- amorphous InGaZnO4 of low density (5.53 g/cm³), In atom (bonded to 6 O at 2.11 to 2.62 Å), defect-free, quenched sample 7: LAK on r²SCAN geometries (remark: such values missed their lab check, which had only other elements; a learned potential made the glass) ¹¹⁵In nuclear quadrupole coupling constant (C_Q) -83 MHz